Simulation summary

r²SCAN run on CdZn2S2Se (space group P63mc), (10-10) surface, 6.8 Å film finished: electron affinity (EA) = 3.79 eV
N12 run on Ga₂BiSbO₈(100) surface (space group Cmmm), thickness t = 9.7 Å (remark: doubtful: it includes the strain energy of another functional's geometry) finished: specific surface energy = 1.56 J/m^2
r2SCAN+SOC run on V₂W₅(001) surface (space group C2/m), thickness t = 20.6 Å finished: average DOS within approximately ±0.2 eV of the Fermi level = 0.570 states/eV per atom
r²SCAN run on Sc₂Ir₃Rh₃B₄ (space group P2/m), Fe_Ir defect (site 1 of 2), on 1 of 6 sublattice sites finished: length of lattice vector a = 5.420 Å, length of lattice vector b = 2.917 Å, c-axis length = 9.471 Å, average distance from the dopant site to its 4 nearest neighbors = 2.053 Å, per-atom volume change ΔV/V0 = -1.803 %